DFT results

Q: What does HISS+SOC give for Pb3CdTe4 (Pmmm) (-1% biaxial strain in the (001) plane)?
A: The energy relative to the unstrained structure is 1.815 meV per atom and the ⟨σ∥⟩ (tension positive) is -0.910 GPa.

Task: estimate the PET-OMat-S (machine-learned potential) result for HgPbSe2 (#115) (+1% biaxial strain in the (110) plane).
Answer: energy relative to the unstrained structure 0.413 meV per atom and ⟨σ∥⟩ (tension positive) 0.194 GPa

Q: What does r²SCAN+rVV10 give for MoO3-II (-0.75% uniaxial strain along [001])?
A: The energy relative to the unstrained structure is 0.085 meV per atom and the applied uniaxial stress (σ > 0 for tension) is -0.301 GPa.

Q: What does GFN1-xTB (tight binding) give for TiSi3C4 (#25) (+1% biaxial strain in the (001) plane)?
A: The energy relative to the unstrained structure is 2.006 meV per atom and the ⟨σ∥⟩ (tension positive) is 2.805 GPa.